Simulation summary

With r2SCAN on r2SCAN+rVV10 geometries, we obtain for a surface Hf atom (bonded to 6 O; 0.9 Å below the adsorbate-free surface's top heavy atom) beside intact adsorbed trisilylamine on bare, unpassivated (001) surface of the monoclinic polymorph of HfO2 (surface coverage 0.95 nm⁻²) (remark: the surface is metastable, as it has a lower form; at best metastable, as a reacted form is lower; a bond of the surface opens) a Q_Bader of Hf (ground state) of 2.65 e and a final-state partial charge on Hf from Bader analysis, including the charge of the core hole of 2.79 e. Calculations on NZr [Fm-3m, #225] (uniaxial tension along [111] superimposed on a constant hydrostatic pressure of 8 GPa, other stress components relaxed, stress and strain relative to the hydrostatic state) with r²SCAN (remark: past the first instability in r2SCAN) yield a volume change at 37.5% tensile strain of 23.9 %, a volume change at 40% tensile strain of 25.8 %, a volume change at 42.5% tensile strain of 27.3 %, a volume change at 45% tensile strain of 28.8 % and a volume change at 47.5% tensile strain of 29.7 %. With transition-state theory on r2SCAN+rVV10 with PBEsol's prefactor, we obtain for a single Fe adatom on Zr(0001) (remark: this method missed its lab check on barriers; the adatom is metastable, as it's lower once it enters or rearranges the surface; functionals disagree on its spin; the slab's magnetism may be an artefact; only a scale, as the barrier is under 3 kT) a site-to-site jump frequency per path along the easiest direction at 250 °C of 2e+11 s⁻¹ and a site-to-site jump frequency per path along the easiest direction at 400 °C of 3.7e+11 s⁻¹. Calculations on an O atom (bonded to 3 In and 1 Zn; 3.78 Å from the defect) at interstitial H (charge +1; as a hydroxyl; nearest metals Zn at 2.5 Å, Zn at 2.5 Å, In at 2.7 Å, In at 3.0 Å and In at 3.0 Å) in indium zinc oxide (amorphous, 1 In per 1 Zn) with LAK on r2SCAN geometries (remark: such values missed their lab check; a learned potential made the glass) yield a ¹⁷O quadrupole coupling C_Q (eQV_zz/h) of 3.52 MHz.